DFT results

Calculations on a B-on-O substitution in LiNbO₂ (lithium niobite) (No. 194) (1 in 16) with LDA (remark: doubtful: the moment doesn't fit the electron count, so bands are partly filled on this k-mesh) yield a net spin magnetic moment per cell of 0.517 μB and a maximum site-projected spin moment of 0.070 μB. With r2SCAN+rVV10, we obtain for a neutral Rb-site vacancy (6-fold site) in MnRb₄Br₆ (No. 167) (44-atom cell) a net spin magnetic moment per cell of 19 μB and a maximum site-projected spin moment of 4.577 μB. With r2SCAN+rVV10, we obtain for a neutral Mn-site vacancy in HMnNiO₃ (No. 36) (24-atom cell) a net spin magnetic moment per cell of 3 μB and a maximum site-projected spin moment of 2.542 μB. With HSE06, we obtain for Re substituting for Al (next to 1 N) in Al6C3N2 (R-3m) (1 in 24) (remark: doubtful) a net spin magnetic moment per cell of 0.498 μB and a maximum site-projected spin moment of 0.041 μB. Calculations on a Cd-on-Na substitution in rhombohedral sodium niobium oxide (No. 161) (1 in 8) with r2SCAN (remark: doubtful) yield a net spin magnetic moment per cell of 0.331 μB and a maximum site-projected spin moment of 0.043 μB. Calculations on a La-on-Zr substitution in scheelite-type zirconium germanate (1 in 4) with SOGGA yield a net spin magnetic moment per cell of 0.999 μB and a maximum site-projected spin moment of 0.118 μB. With r2SCAN+rVV10, we obtain for a N-on-S substitution in TlSrSCl (No. 160) (1 in 7) a net spin magnetic moment per cell of 1 μB. Calculations on a neutral P-site vacancy (site 5 of 7) in AlIn₆P₇ (No. 160) (42-atom cell) with PBEsol (remark: doubtful) yield a net spin magnetic moment per cell of 0.499 μB and a maximum site-projected spin moment of 0.052 μB. With LDA, we obtain for Ge substituting for Sb in La3SbO3 (C2/m) (25% Ge) (remark: doubtful) a net spin magnetic moment per cell of 0.001 μB and a maximum site-projected spin moment of 0.000 μB. With PBEsol, we obtain for a Re-on-Al substitution (4-fold site) in θ-aluminium oxide (No. 12) (1 in 12) a net spin magnetic moment per cell of 2 μB. Calculations on a neutral Cl-on-Tl antisite in TlO₃Cl (No. 160) (35-atom cell) with MN15-L yield a net spin magnetic moment per cell of 2 μB and a maximum site-projected spin moment of 0.592 μB. Calculations on a Ga-on-Sn substitution in SnAgMn₂Se₄ (No. 121) (1 in 4) with HSE06 yield a net spin magnetic moment per cell of 0.919 μB and a maximum site-projected spin moment of 4.353 μB.